Simulation summary

Task: estimate the DFT (r2SCAN) result for rhombohedral Li4Ca4Si2S5 in R-3m.
Answer: net magnetization 0.00 μ_B/atom

Task: estimate the r²SCAN+rVV10 result for hexagonal KNb2AsS2 in P-6m2.
Answer: mass per unit volume 5.29 g/cm3, energy relative to the most stable decomposition products 14 meV per atom, cohesion energy 5.16 eV/atom and DOS at the Fermi level 0.21 per eV per atom

Task: estimate the DFT (r2SCAN) result for triclinic Ca3N4 (calcium nitride) in P-1.
Answer: formation energy from the elements -0.77 eV/atom

Q: What does r²SCAN+U give for rhombohedral CoMnO2 (cobalt manganese oxide) in R-3m?
A: The η_OER is 0.35 V, the Gibbs free energy change for converting adsorbed OH to adsorbed O is 1.58 eV, the Gibbs free energy of OH adsorption is 1.34 eV and the absolute deviation of ΔG_O − ΔG_OH from 1.6 eV is 0.02 eV.

Experiment gives MgTiO3 (R-3) a band gap of 3.7 eV (geikielite).
Q: What does hybrid DFT (HSE06) give for geikielite (MgTiO3) in R-3?
A: The theoretical Eg (direct) is 5.33 eV.

Task: estimate the DFT (r2SCAN) result for vaterite LuBO3 in C2/c.
Answer: modulus of elasticity in shear 109 GPa and elastic modulus (E) 275 GPa

Q: What does DFT (r2SCAN) give for monoclinic Ba5Ta4O14 (barium tantalum oxide) in C2/m?
A: The volume per atom is 15.5 Å3/atom.

Task: estimate the DFT (r2SCAN) result for LiInSiO4 in Pnma.
Answer: net magnetization 0.00 μ_B/atom

Q: What does DFT (r2SCAN) give for trigonal Be2MnN2 (beryllium manganese nitride) in P-3m1?
A: The volume per atom is 7.9 Å3/atom.

Task: estimate the DFT (r2SCAN) result for the (0001) surface of Li5Si2 in R-3m.
Answer: r²SCAN adsorption energy E_ads of molecularly adsorbed NH3 -0.68 eV

Q: What does DFT (r2SCAN) give for monoclinic Ba12Lu23AuO48 (barium lutetium gold oxide) in Pm (nonmagnetic calculation)?
A: The volume per atom is 15.0 Å3/atom.

Q: What does DFT (r2SCAN) give for trigonal Ta2Ag2Al2C (tantalum silver aluminum carbide) in P-3m1?
A: The mass per unit volume is 9.87 g/cm3, the cohesion energy is 5.55 eV/atom and the DOS at the Fermi level is 0.17 per eV per atom.

Q: What does r²SCAN+U give for rhombohedral CaMnO3 (calcium manganese oxide) in R-3c?
A: The mass per unit volume is 4.61 g/cm3 and the energy relative to the most stable decomposition products is 22 meV per atom.

Task: estimate the r²SCAN+U result for triclinic Mn2ScTaO6 (manganese scandium tantalum oxide) in P1.
Answer: ΔE for the lowest-energy site swap of two unlike atoms 0.01 eV

Q: What does DFT (r2SCAN) give for the (170) facet of orthorhombic TiWB3 (titanium tungsten boride) in Cmcm?
A: The surface formation energy is 2.78 J/m².

Task: estimate the DFT (r2SCAN) result for Sc3Mn3Al7Si5 in P63/mmc.
Answer: bulk modulus B0 126 GPa